Computed values

* monoclinic C₁₂H₁₈BaN₈O₁₀ (space group C2): r2SCAN+rVV10 mh* (∥ b) 1.1 m₀
* triclinic C₂₂H₃₆CoN₆O₁₂ (space group P1̄): r2SCAN+rVV10 mh* (∥ b) 24 m₀
* orthorhombic Ba₂As₂S₅ (space group Pca2₁): r2SCAN+rVV10 effective mass of holes in the a direction 0.64 m₀, mh* (∥ b) 1.9 m₀, hole eff. mass (c direction) 2.0 m₀
* orthorhombic BaLaAuTeSe₂ (space group Cmcm): r2SCAN+rVV10 effective mass of holes in the a direction 0.26 m₀, hole eff. mass (c direction) 1.1 m₀, mh* (∥ b) 12 m₀
* Cs2Ba(O2)2 (space group I-42d): DFT-r2SCAN effective hole mass parallel to the ab plane 29 m₀, hole eff. mass (c direction) 4.7 m₀
* fluckite CaMn(HAsO₄)₂·2H₂O: r2SCAN+U+rVV10 hole effective mass mh* at 2° to the [110] axis 46 m₀
* tetragonal Sr₃MnTiO₇ (space group I4mm): r2SCAN+U effective hole mass parallel to the ab plane 3.2 m₀, hole eff. mass (c direction) 1.8 m₀
* triclinic C₅H₆N₄ (space group P1̄): r2SCAN+rVV10 hole effective mass mh* at 20° to the [101] axis 3.9 m₀, hole effective mass mh* at 15° to the [111̄] axis 9.3 m₀, hole effective mass mh* at 22° to the [11̄1̄] axis 27 m₀
* C15H8F2O (space group Pmn21): r2SCAN+rVV10 mh* (∥ b) 19 m₀
* monoclinic KCoCrSe₃ (space group P2₁/m): DFT-r2SCAN mh* (∥ b) 0.38 m₀, hole effective mass along [101] 1.4 m₀
* monoclinic NaInSi₂O₆ (space group C2/c): DFT-r2SCAN mh* (∥ b) 2.3 m₀, hole effective mass at 16 degrees from the crystallographic c direction 3.0 m₀, hole effective mass at 16° from the normal to the bc plane 9.5 m₀
* monoclinic Rb₂TlPaTe₄ (space group P2/m): r2SCAN+rVV10 hole effective mass at 8° from the normal to the bc plane 0.43 m₀, mh* (∥ b) 0.77 m₀, hole effective mass at 8 degrees from the crystallographic c direction 3.3 m₀
* monoclinic C₅H₁₃Cl₃N₂Zn (space group P2₁): r2SCAN+rVV10 mh* (∥ b) 3.8 m₀, hole effective mass at 20° from the a axis 14 m₀, hole effective mass mh* at 5° to the [101] axis 22 m₀
* rhombohedral Zr₃Ru₄Sn (space group R3̄m): DFT-r2SCAN effective hole mass parallel to the ab plane 0.19 m₀, hole eff. mass (c direction) 0.27 m₀
* CaPtO3 (space group P6322): DFT-r2SCAN effective hole mass parallel to the ab plane 13 m₀, hole eff. mass (c direction) 1.3 m₀
* triclinic C₁₃H₁₄FIN₂ (space group P1̄): r2SCAN+rVV10 hole effective mass at 2° from the a axis 15 m₀, hole effective mass mh* at 7° to the [011̄] axis 30 m₀